Simulation summary

ZrCl4 adsorbed on fluorinated bixbyite In2O3(111), with 10.1 F per nm², coverage 0.56 per nm², intact / r²SCAN+rVV10 (remark: one of several forms of this termination; a bond of the surface opens) / shortest Cl(adsorbate)-In(surface) bond length 2.52 Å / shortest Zr(adsorbate)-F(surface) bond length 2.05 Å / largest Zr-Cl bond length change upon adsorption 0.411 Å